Computed values

K2Dy2PaS6 (C2/m) by r2SCAN+rVV10 → Pa spin moment magnitude (with SOC, without 4f moments) 0.87 Bohr magnetons, net non-4f spin moment including spin–orbit interaction 0.95 μB per formula unit
Na₂Nb₂(P₂O₇)₃ (P6₃/m) by HSE06 hybrid DFT → calculated minimum direct band gap 4.34 eV, calculated band gap with SOC 4.33 eV
ScCr₆Si₆ (P6/mmm) by r2SCAN meta-GGA → imaginary part of the interband dielectric function at 0.5 eV 55, imaginary part of the interband dielectric function at 0.75 eV 42, imaginary part of the interband dielectric function at 1 eV 40, imaginary part of the interband dielectric function at 1.25 eV 23, imaginary part of the interband dielectric function at 1.5 eV 20, imaginary part of the interband dielectric function at 2 eV 18
La₂Mg₄NiPt (Amm2) by r2SCAN meta-GGA → ⟨q_Bader⟩(La) 1.13 e, ⟨q_Bader⟩(Mg) 0.98 e, ⟨q_Bader⟩(Ni) -2.92 e, ⟨q_Bader⟩(Pt) -3.26 e
Ba₃Mg₂Bi₂Sb₂ (C2/m) by r2SCAN+rVV10 → ΔH_f -0.99 eV per atom
Ba₂GaBiO (P2₁/m) by r2SCAN+rVV10 → ⟨q_Bader⟩(Ba) 1.34 e, ⟨q_Bader⟩(Ga) 0.07 e, ⟨q_Bader⟩(Bi) -1.35 e, ⟨q_Bader⟩(O) -1.40 e
La₂Au₆Si₃ (P6̄2m) by r2SCAN meta-GGA → bulk modulus B_0 105 GPa
Rb3LiCu2Br8 (C2/m) by r2SCAN+U+rVV10 → ⟨q_Bader⟩(Rb) 0.87 e, ⟨q_Bader⟩(Li) 0.91 e, ⟨q_Bader⟩(Cu) 0.77 e, ⟨q_Bader⟩(Br) -0.63 e
Cs₃RuOF₅ (I4mm) by r2SCAN meta-GGA → ⟨q_Bader⟩(Cs) 0.92 e, ⟨q_Bader⟩(Ru) 1.98 e, ⟨q_Bader⟩(O) -0.94 e, ⟨q_Bader⟩(F) -0.76 e
SrY5Mg6 (Immm) by r2SCAN meta-GGA → mean Bader atomic volume of strontium 22.4 Å³, mean Bader atomic volume of yttrium 25.1 Å³, mean Bader atomic volume of magnesium 33.4 Å³
CsRb3In2Br6 (C2/m) by r2SCAN+rVV10 → mean Bader atomic volume of cesium 38.9 Å³, mean Bader atomic volume of rubidium 29.6 Å³, mean Bader atomic volume of indium 34.1 Å³, mean Bader atomic volume of bromine 45.8 Å³
TaNbMo (Fmm2) by r2SCAN meta-GGA → width of the photon-energy range with hyperbolic dispersion 0.00 eV, average interband dielectric loss factor ε″ over the 800–2500 nm band 34
margarite-2M1 (CaAl₄Si₂O₁₀(OH)₂) by r2SCAN meta-GGA → C46 0.5 GPa
BaBiTaO₆ (P3̄1c) by r2SCAN with spin–orbit coupling → energy separation of the spin-split valence bands 0.00 meV, valence-band spin-splitting strength α_v 0.00 eV Å, CB spin splitting 0.00 meV, linear spin-splitting coefficient of the conduction band 0.00 eV Å
Rb₂MnF₅ (P4/mmm) by r2SCAN+U → net magnetization 0.00 μ_B/atom
Nb₅W₅Mo₂ (C2/m) by r2SCAN meta-GGA → ε′(633 nm) -3.2, ε″(633 nm) 24